{"compound": "one Y atom on free-standing monolayer h-BN with a single N vacancy", "system": "where it lands from above", "method": "r2SCAN+rVV10", "Bader partial charge of yttrium [e]": 1.02, "Hirshfeld-partitioned spin magnetization on Y [μB]": 1.27, "total magnetisation [μB]": 2, "closest Y–B distance [Å]": 2.43, "closest Y–N distance [Å]": 2.57}
{"compound": "an isolated pair of neutral C and Ga atoms", "system": "lowest electronic state found, head-on collision, by centre-of-mass energy", "method": "scalar-relativistic PBE0", "remark": "not checked against measurements", "minimum internuclear distance at a collision energy of 1 eV [Å]": 1.441, "minimum internuclear distance at a collision energy of 3 eV [Å]": 1.360, "minimum internuclear distance at a collision energy of 10 eV [Å]": 1.200, "minimum internuclear distance at a collision energy of 30 eV [Å]": 0.993, "minimum internuclear distance at a collision energy of 100 eV [Å]": 0.738, "minimum internuclear distance at a collision energy of 300 eV [Å]": 0.541}
{"compound": "interstitial F at the coincidence interface of Al3Sc(111) with O-terminated α-quartz SiO2(0001)", "system": "one solute per 0.87 nm² of interface, lattice-matched at 3:4 surface cells with a 30° twist, mismatch strain of 1.7% and 1.7% taken up by SiO2", "method": "PBEsol", "remark": "not checked against measurements; an idealized interface, with no sites tried inside the SiO2; the partner has distorted; a lower structure may exist", "E_seg,min (bulk interstitial reference in Al3Sc, negative = bound) [eV]": -3.29}
{"compound": "clean C54-TiSi2(001) surface", "system": "tricarbonyl(trimethylenemethane)ruthenium adsorbed on a full inhibitor layer of aniline (bound by aniline → C6H6N* + H*; 4.5 per nm²), 1.57 nm² surface unit cell", "method": "optB88-vdW//r2SCAN+rVV10", "remark": "not checked against measurements; the slab has a lower form", "adsorption energy of the intact molecule, negative when bound [eV]": -0.52}